formula & space group & theory & lowest zone-center optical phonon frequency (negative if imaginary) [cm^-1] \\
\hline
La₄SiO₈ & C2/m & SevenNet-0 (machine-learned potential) & -453.6 \\